Calculated properties

formula, symmetry, case, theory, remark, result
AlMe3 adsorbed on bare anatase TiO2(101), -, "coverage 0.86 per nm², intact", ωB97M-V//r2SCAN+rVV10, "not checked against measurements; counts from the monomer, though the vapour can be largely dimers", "electronic adsorption energy ΔE_ads, exothermic negative -1.59 eV"
4H-SiC, -, "C–N complex (C_Si–N_C), 4H polytype, charge +1, Cs symmetry, local vibrational mode: the 3rd highest of 3, mostly of atoms other than the defect's C and N, in a phonon gap", PBEsol at r2SCAN's lattice, "its lab check passed, but had no case like this", harmonic frequency ω 639 1/cm
amorphous InGaZnO4 of low density (4.75 g/cm³), -, "Ga atom (bonded to 4 O; 2.30 Å from the defect) at an O vacancy (charge +2; the missing O was bonded to 1 In, 1 Ga and 1 Zn; nearest metals Zn at 1.7 Å, In at 2.3 Å, Ga at 2.3 Å, Ga at 3.3 Å and Zn at 3.5 Å)", HSE06 on r2SCAN geometries, such values missed their lab check; a learned potential made the glass, C_Q(⁷¹Ga) 24.7 MHz
β-Si3N4, -, "N-on-Si antisite, M_tot = 1 μ_B at q = +2, M_tot = 0 μ_B at q = +1", r2SCAN, "a lower electronic state was found; one vibration describes it poorly; one charge would lose its carrier to a band; such barriers missed their lab check, and real ones can be far lower", "classical activation energy for hole capture at charge +1, from the CC diagram 0.43 eV"
Co adatom on a free-standing 1H-NbS2 monolayer containing a single top-layer S vacancy, -, "initial adsorption site, atom arriving from below", rev-vdW-DF2, -, "Bader effective charge of Co, positive for electron loss 0.23 e; Hirshfeld moment on Co 0.00 Bohr magnetons; net spin moment 0 Bohr magnetons; closest Co–S distance 2.06 Å; closest Co–Nb distance 2.62 Å"
gas-phase dissociative electron attachment e⁻ + MoMe(CO)3 → Mo(CO)3 + CH3⁻, -, -, PBE0-D3(BJ)//ωB97X-D3(BJ), not checked against measurements, thermodynamic threshold energy at 0 K 1.74 eV
amorphous indium zinc oxide with an atomic In:Zn ratio of 1:2, -, "O atom (neighbours Zn at 2.03 Å (which has 5 O), In at 2.15 Å (6 O), Zn at 2.17 Å (5 O), In at 2.20 Å (5 O); 2.46 Å from the defect) at interstitial H (charge 0; as H on metal; nearest metals Zn at 2.2 Å, In at 2.5 Å, In at 2.6 Å, In at 2.9 Å and Zn at 3.0 Å)", HSE06 on r2SCAN geometries, a learned potential made the glass; the structure isn't a minimum in HSE06; this form is never the stable one in HSE06, one-third of the trace of the ¹⁷O hyperfine tensor -13.6 MHz; oxygen-17 principal hyperfine parameter A of smallest magnitude -0.3 MHz; intermediate-magnitude principal value of the ¹⁷O hyperfine tensor -0.4 MHz; ¹⁷O hyperfine principal value (largest in magnitude) -40.1 MHz
"SiOCH model surface of methylated a-SiO2 (2.8 Si-CH3/nm², 1.4 OH/nm²)", -, "reaction C-H* + RuO4 → C-(RuO4·H)* at a full inhibitor layer of butanoic acid (bound by nPrCOOH + OH* → C4H7O2* + H2O; 0.7 per nm²), lateral cell area 1.45 nm², under 10 Pa of gas", transition-state theory on HSE06-D3(BJ)//r2SCAN+rVV10, not checked against measurements; one patch of a glass that a learned potential made; the slab may have a lower form; with estimated vibrations, "log10 of the net turnover frequency in s⁻¹ at 150 °C, neglecting competing reactions -7.6; log10 of the net turnover frequency in s⁻¹ at 250 °C, neglecting competing reactions -6.1; log10 of the net turnover frequency in s⁻¹ at 350 °C, neglecting competing reactions -5.1"
amorphous In-Zn oxide (In:Zn = 1:1), -, "O atom (bonded to 4 In; 3.77 Å from the defect) at an O vacancy (charge +2; the missing O was bonded to 3 In and 1 Zn; nearest metals Zn at 2.1 Å, In at 2.4 Å, In at 2.6 Å, In at 2.7 Å and Zn at 2.8 Å)", r2SCAN, "not checked against measurements; a learned potential made the glass; without the cell's charged background, about 0.2 eV higher per unit of positive charge; with the core hole its sign may differ", "initial-state oxygen 1s core-electron binding energy minus its mean value in the film without defects 0.07 eV; ΔEB(O 1s, initial state) with respect to the same site in the defect-free cell 0.14 eV"
gaseous AlBrI2, -, name: bromodiiodoaluminium, ωB97M-V//ωB97X-D3(BJ), -, I 5p contribution to the hole orbital after ionisation without geometry relaxation 95 %; Br 4p contribution to the hole orbital after ionisation without geometry relaxation 4 %; root-mean-square (RMS) radius of the orbital from which the electron is removed in vertical ionization 2.6 Å
H adatom defect on a suspended 1T-SnS2 monolayer, -, -, r2SCAN+rVV10, not checked against measurements, binding energy of the free neutral atom to the sheet (positive if bound) 1.45 eV
an interstitial O2 molecule in amorphous In-Ga-Zn oxide (In:Ga:Zn = 1:3:6), -, "at a site beside a void where it rests at charge 0 as a triplet O2 molecule, with O bonded to no metal, and O bonded to no metal, Fermi level at the conduction band minimum, against O2 gas", DD-PBE0, "a learned potential made the glass; not checked against measurements, and a related check on crystals missed; without dispersion; one site in one model; includes a lasting rearrangement of the glass", formation energy in charge state -2 -2.30 eV
gaseous V(O)H3, -, name: trihydridooxovanadium, ωB97X-D3(BJ), -, zero-point energy 0.625 eV; lowest vibrational frequency in the harmonic approximation 579 1/cm; highest vibrational frequency in the harmonic approximation 1925 1/cm
wurtzite GaN, P63mc, "Rh on Ga's site, net spin 1 μB at charge +1 and 2 μB at charge 0", HSE06 + one-dimensional multiphonon theory, "from an extrapolated curve; such values missed their lab check badly, and real capture can be far faster", "direct non-radiative multiphonon capture cross-section for holes at 300 K, defect initially in charge state 0 1.4e-17 cm²; direct non-radiative multiphonon capture cross-section for holes at 150 K, defect initially in charge state 0 7.8e-18 cm²; direct non-radiative multiphonon capture cross-section for holes at 450 K, defect initially in charge state 0 3.2e-17 cm²; nonradiative hole capture coefficient at 300 K, direct multiphonon emission, for a centre initially in charge state 0 1.4e-10 cm³/s; activation energy of the hole capture cross section near 300 K for charge state 0 0.04 eV"
rock-salt phase of Al0.75Sc0.25N containing 18.8 at.% Mg (cation basis) with a compensating N-site vacancy fraction of 6.25%, -, "fully relaxed Al27Sc12Mg9N45 supercell, one special quasi-random structure", LDA, not checked against measurements, lattice constant a 4.199 Å
Si(100)-(2×1) surface with all dimers doubly occupied by F (one per dimer atom), -, "one impact of a neutral 5 eV Cl atom, incident along the normal, on a line that passes 1.31 Å from Si 2.5 Å below the top and 0.63 Å from Si 3.9 Å below the top, slab at 0 K, at the moment of the greatest force on the projectile", RPBE on r2SCAN geometries, "not checked against measurements; one trajectory, not a mean", PE vs. resting slab + distant projectile 2.69 eV